compound & symmetry & theory & remark & highest optical phonon frequency at Γ [1/cm] \\
\hline
CoNi2Cu2 & P-3m1 & DFT (PBEsol) & without LO-TO splitting & 292 \\